- Dy2S3 in Pnma: r2SCAN+rVV10 ρ<sub>calc</sub> 6.58 g/cm^3, decomposition energy (negative if stable) -40 meV atom⁻¹ [measured: density 6.5 g/cm³ (type A)]
- Mo<sub>3</sub>RuB<sub>3</sub> in Cmcm, no. 63: r²SCAN ρ<sub>calc</sub> 9.17 g/cm^3, decomposition energy (negative if stable) 46 meV atom⁻¹, atomisation energy per atom 6.37 eV atom⁻¹, DOS at E<sub>F</sub> 0.54 per eV per atom
- ScAl3N4 in Cm: r²SCAN ρ<sub>calc</sub> 3.33 g/cm^3, decomposition energy (negative if stable) 157 meV atom⁻¹, atomisation energy per atom 5.86 eV atom⁻¹
- Ca<sub>2</sub>Mg in Pnma, no. 62, no spin: r2SCAN+rVV10 ρ<sub>calc</sub> 1.65 g/cm^3, atomisation energy per atom 2.12 eV atom⁻¹, DOS at E<sub>F</sub> 1.062 per eV per atom
- Al2SeO6 in P42/mnm: r²SCAN ρ<sub>calc</sub> 4.76 g/cm^3, decomposition energy (negative if stable) 27 meV atom⁻¹, atomisation energy per atom 5.05 eV atom⁻¹
- La3HgO2 in P4mm: r²SCAN ρ<sub>calc</sub> 6.58 g/cm^3, DOS at E<sub>F</sub> 0.332 per eV per atom
- Th3Pd4 in R-3: r2SCAN+rVV10 ρ<sub>calc</sub> 11.87 g/cm^3, decomposition energy (negative if stable) 9 meV atom⁻¹, atomisation energy per atom 6.07 eV atom⁻¹, DOS at E<sub>F</sub> 0.69 per eV per atom
- ZnInAsTe in Pmn21: r²SCAN ρ<sub>calc</sub> 5.57 g/cm^3, decomposition energy (negative if stable) 8 meV atom⁻¹, atomisation energy per atom 2.72 eV atom⁻¹
- Pb<sub>15</sub>TaTe<sub>24</sub> in P1, no. 1: r2SCANh ρ<sub>calc</sub> 7.27 g/cm^3, decomposition energy (negative if stable) 125 meV atom⁻¹
- GdRhTe in P6<sub>3</sub>mc, no. 186: r²SCAN ρ<sub>calc</sub> 9.60 g/cm^3, decomposition energy (negative if stable) 97 meV atom⁻¹, atomisation energy per atom 5.03 eV atom⁻¹, DOS at E<sub>F</sub> 0.15 per eV per atom
- Hf2TiN3 in P-3m1: r²SCAN ρ<sub>calc</sub> 11.31 g/cm^3, decomposition energy (negative if stable) 43 meV atom⁻¹, atomisation energy per atom 7.22 eV atom⁻¹, DOS at E<sub>F</sub> 0.33 per eV per atom
- MgTi<sub>35</sub> in P-6m2, no. 187: LDA ρ<sub>calc</sub> 4.85 g/cm^3, decomposition energy (negative if stable) 38 meV atom⁻¹, DOS at E<sub>F</sub> 0.92 per eV per atom
- eta-Hf3N2 in R-3m: r2SCAN+rVV10 ρ<sub>calc</sub> 13.60 g/cm^3, decomposition energy (negative if stable) -28 meV atom⁻¹, atomisation energy per atom 7.61 eV atom⁻¹, DOS at E<sub>F</sub> 0.25 per eV per atom
- InGeTe3 in P-31m: r2SCAN+rVV10 ρ<sub>calc</sub> 5.94 g/cm^3, decomposition energy (negative if stable) -25 meV atom⁻¹, atomisation energy per atom 3.11 eV atom⁻¹
- Ta2NbRh3 in Pmma: r²SCAN ρ<sub>calc</sub> 13.51 g/cm^3, decomposition energy (negative if stable) 37 meV atom⁻¹, atomisation energy per atom 6.92 eV atom⁻¹, DOS at E<sub>F</sub> 0.77 per eV per atom
- Ti8V24BC7 in Pm, no spin: r²SCAN ρ<sub>calc</sub> 5.83 g/cm^3, atomisation energy per atom 5.54 eV atom⁻¹, DOS at E<sub>F</sub> 0.743 per eV per atom
- zircon-type TmCrO<sub>4</sub>: HSE06 ρ<sub>calc</sub> 6.24 g/cm^3, decomposition energy (negative if stable) 3 meV atom⁻¹
- Ca3TeO6 in P21/c: vdW-DF-cx ρ<sub>calc</sub> 4.40 g/cm^3, decomposition energy (negative if stable) -70 meV atom⁻¹
- ReFe<sub>15</sub>P<sub>64</sub> in C2, no. 5: r²SCAN ρ<sub>calc</sub> 4.39 g/cm^3, decomposition energy (negative if stable) 43 meV atom⁻¹, atomisation energy per atom 3.99 eV atom⁻¹
- α-Zr in P63/mmc, no spin: r²SCAN ρ<sub>calc</sub> 6.44 g/cm^3, atomisation energy per atom 5.67 eV atom⁻¹, DOS at E<sub>F</sub> 0.766 per eV per atom [measured: Zr (P63/mmc): cohesive energy 6.32 eV per atom (standard sublimation enthalpy); Zr (hexagonal, P63/mmc): density 6.506 g/cm³ (293 K)]
- Ni<sub>6</sub>GaSi in Fm-3m, no. 225: r²SCAN ρ<sub>calc</sub> 8.71 g/cm^3, decomposition energy (negative if stable) 8 meV atom⁻¹, atomisation energy per atom 4.78 eV atom⁻¹, DOS at E<sub>F</sub> 0.65 per eV per atom
- Ba<sub>8</sub>Sr<sub>23</sub>ScO<sub>32</sub> in P4/mmm, no. 123: PBE0 ρ<sub>calc</sub> 5.30 g/cm^3, decomposition energy (negative if stable) 79 meV atom⁻¹
- LiCd<sub>3</sub> in P6<sub>3</sub>/mmc, no. 194: r²SCAN ρ<sub>calc</sub> 7.30 g/cm^3, decomposition energy (negative if stable) -17 meV atom⁻¹, atomisation energy per atom 1.38 eV atom⁻¹, DOS at E<sub>F</sub> 0.27 per eV per atom
- ZrVTc in Imma, no. 74: r²SCAN ρ<sub>calc</sub> 7.94 g/cm^3, decomposition energy (negative if stable) -6 meV atom⁻¹, atomisation energy per atom 5.90 eV atom⁻¹, DOS at E<sub>F</sub> 0.60 per eV per atom
- Ti<sub>3</sub>Tc<sub>2</sub>Zn in P4/mmm, no. 123: r2SCAN+rVV10 ρ<sub>calc</sub> 7.51 g/cm^3, decomposition energy (negative if stable) 3 meV atom⁻¹, atomisation energy per atom 5.44 eV atom⁻¹, DOS at E<sub>F</sub> 0.74 per eV per atom
- Zr<sub>3</sub>WN<sub>6</sub> in Cmc2<sub>1</sub>, no. 36: r²SCAN ρ<sub>calc</sub> 7.20 g/cm^3, atomisation energy per atom 6.80 eV atom⁻¹
- CaHoV2O6 in Pc: r2SCAN+U ρ<sub>calc</sub> 6.12 g/cm^3, decomposition energy (negative if stable) -3 meV atom⁻¹
- Ba<sub>2</sub>GeTe<sub>2</sub>Se<sub>2</sub> in P2<sub>1</sub>/m, no. 11: r²SCAN ρ<sub>calc</sub> 5.19 g/cm^3, decomposition energy (negative if stable) -11 meV atom⁻¹, atomisation energy per atom 3.96 eV atom⁻¹
- GaAlSe3 in Cc: r²SCAN ρ<sub>calc</sub> 4.39 g/cm^3, decomposition energy (negative if stable) 3 meV atom⁻¹, atomisation energy per atom 3.65 eV atom⁻¹
- Aurivillius-phase SrBi<sub>2</sub>Ta<sub>2</sub>O<sub>9</sub> in Cmc2<sub>1</sub>, no. 36: r2SCAN+rVV10 ρ<sub>calc</sub> 8.84 g/cm^3, decomposition energy (negative if stable) -25 meV atom⁻¹, atomisation energy per atom 6.18 eV atom⁻¹ [measured: density 8.785 g/cm³ (orthorhombic layered perovskite, theoretical density from lattice constants)]
- La2Al7 in C2/m: r²SCAN ρ<sub>calc</sub> 4.05 g/cm^3, decomposition energy (negative if stable) 47 meV atom⁻¹, atomisation energy per atom 4.05 eV atom⁻¹, DOS at E<sub>F</sub> 0.25 per eV per atom
- Gd<sub>3</sub>Co<sub>4</sub>Ge<sub>4</sub> in I-43m, no. 217: r²SCAN ρ<sub>calc</sub> 8.67 g/cm^3, decomposition energy (negative if stable) 41 meV atom⁻¹, atomisation energy per atom 4.76 eV atom⁻¹, DOS at E<sub>F</sub> 0.43 per eV per atom